DFT results

| Compound | System | Functional | Remark | O 1s binding energy shift without final-state effects, relative to the O average in the defect-free film [eV] | Change in the atom's initial-state O 1s binding energy on introducing the defect [eV] |
|---|---|---|---|---|---|
| a-InGaZnO4 (cooling rate 3 K/ps) | O atom (bonded to 1 In, 1 Ga and 1 Zn; 3.36 Å from the defect) at an O vacancy (charge 0; the missing O was bonded to 2 In and 1 Ga; nearest metals Ga at 1.5 Å, In at 1.8 Å, In at 2.4 Å, Zn at 3.2 Å and Zn at 3.2 Å) | r2SCAN | not checked against measurements; a learned potential made the glass; with the core hole its sign may differ | 0.06 | -0.32 |